[rev-vdW-DF2] cyclo[CH2CH2CH2CHCH] adsorbed on Al/Cu-terminated η2-CuAl(001) (axes b < c < a): zero-point energy change on adsorption = -0.01 eV, net Bader charge on the adsorbate = -1.33 e, work function change on adsorption (one adsorbate per 1.23 nm²) = 0.04 eV, highest harmonic wavenumber of the adsorbate = 2976 cm-1
[rev-vdW-DF2] HF adsorbed on Al/Cu-terminated θ-CuAl2(101): zero-point energy change on adsorption = 0.02 eV, net Bader charge on the adsorbate = -0.14 e, work function change on adsorption (one adsorbate per 1.41 nm²) = 0.13 eV, highest harmonic wavenumber of the adsorbate = 3268 cm-1
[rev-vdW-DF2] CH3CH(CH3)NC(CH3)NC(CH3)CH3* on Al-terminated NiAl(100): zero-point energy change on adsorption = 0.03 eV, net Bader charge on the adsorbate = -1.70 e, work function change on adsorption (one adsorbate per 1.49 nm²) = -0.73 eV, highest harmonic wavenumber of the adsorbate = 3116 cm-1
[rev-vdW-DF2] SiCl3N(CH3)2 surface species on NiSi(010) with Ni and Si in the outermost layer (axis lengths b < a < c): zero-point energy change on adsorption = 0.01 eV, net Bader charge on the adsorbate = -0.02 e, work function change on adsorption (one adsorbate per 1.16 nm²) = -0.45 eV, highest harmonic wavenumber of the adsorbate = 3021 cm-1
[rev-vdW-DF2] H2 adsorbed on Ir(100) (remark: some starts fell apart, so it may be short-lived): zero-point energy change on adsorption = 0.03 eV, net Bader charge on the adsorbate = -0.01 e, work function change on adsorption (one adsorbate per 1.19 nm²) = -0.03 eV, highest harmonic wavenumber of the adsorbate = 4215 cm-1